First-principles data

In-doped SiGe (F-43m, 6.25% of Ge sites substituted, 1.5×10²¹ cm⁻³), ordered alloy, periodic array of neutral dopants, at the undoped r2SCAN lattice, no spin-orbit coupling / HSE06 on r2SCAN geometries (remark: not checked against measurements) / VBM position above EF 0.403 eV / Fermi level position below the conduction band minimum 1.324 eV
Pca2_1 ZrO2 (010) slab in vacuum (6 cation layers), polar axis c, with 1 H2O taken up on each face per 27 Å² cell / r2SCAN on r2SCAN+rVV10 geometries (remark: not checked against measurements; sensitive to the arrangement of H) / unsigned vacuum potential jump ΔV_vac between opposite faces 0.00 eV
gas-phase reaction Si(vinyl)(OMe)3 → SiH(OMe)3 + C2H2 / ωB97M-V//PBE0-D3(BJ) (remark: not checked against measurements) / enthalpy of activation, ΔH‡, at T = 298 K for one step 374.3 kJ/mol / Gibbs activation energy of the one-step reaction at 298 K and 1 bar 379 kJ/mol / Gibbs activation energy of the one-step reaction at 500 K and 1 bar 380 kJ/mol / Gibbs activation energy of the one-step reaction at 700 K and 1 bar 379 kJ/mol
cubic In3AlAs4 in P-43m, #215, interstitial Ta atom (Ta_i), an ordered alloy / DD-RSH-CAM (remark: a lower state may be missing; spin-orbit coupling matters here, and is left out; less sure for a partly filled d or f shell; a charge may not be stable; an unsure finite-size correction; this method missed its lab check) / transition level (5+/4+) above Ev 0.05 eV / transition level (5+/4+) below Ec 1.11 eV